[learned potential, on a structure that it relaxed and DFT didn't] CuTiS2 (copper titanium sulfide) (No. 160), (10-14)-oriented surface: CH3 adsorption energy E_ads by machine-learned force field (MLFF-optimised geometry, not re-optimised with DFT) = 0.83 eV, adsorption energy difference (H minus CH3) from a machine-learning interatomic potential at its own optimized geometry without DFT reoptimization = -0.61 eV